First-principles data

crystal  case  method  remark  ΔE‡ from the separately adsorbed reactants [eV]
the reaction CH3C(O)CHC(CH2)O* + O* → CH2C(O)CHC(CH2)O* + OH* on Ni(111)  -  r2SCAN+rVV10//rev-vdW-DF2  the same calculation in rev-vdW-DF2 missed its lab check; the barrier may be too low, as DFT didn't follow the whole path  0.97
Al(CH3)2* + MoOCl4* → Al(CH3)2Cl* + MoOCl3* on Mo(110)  -  rev-vdW-DF2  this method missed its lab check; the path may rise further; only an estimate, as no saddle converged; further bonds break past the saddle  0.40
reaction BCl* + H* → HCl* + B* on Rh(111)  -  RPBE//rev-vdW-DF2  -  2.09
the reaction H2O* + I* → HI* + OH* on Al/Rh-terminated RhAl(110)  -  r2SCAN+rVV10//rev-vdW-DF2  the same calculation in rev-vdW-DF2 missed its lab check  1.32
elementary step hfac* + CH3CH2OH* → H(hfac)* + CH3CH2O* over Ir(111)  Hhfac: hexafluoroacetylacetone (enol), hfac: hexafluoroacetylacetonate  RPBE//rev-vdW-DF2  a lower minimum lies just before the saddle; the top lies below the separated reactants or products  0.16
surface reaction CHC(O)CHCO(ads) + O(ads) → CC(O)CHCO(ads) + OH(ads) on Ru(10-11)  -  r2SCAN+rVV10//rev-vdW-DF2  the same calculation in rev-vdW-DF2 missed its lab check  1.72
reaction H2* + Br* → HBr* + H* on Si-terminated TiSi(210) (axes b < c < a)  -  r2SCAN+rVV10//rev-vdW-DF2  the same calculation in rev-vdW-DF2 missed its lab check  1.58
surface reaction CH3CH(CH2)NC(CH3)NCH(CH3)CH3(ads) + O(ads) → CH3CH(CH)NC(CH3)NCH(CH3)CH3(ads) + OH(ads) on Co(0001)  -  RPBE//rev-vdW-DF2  -  1.23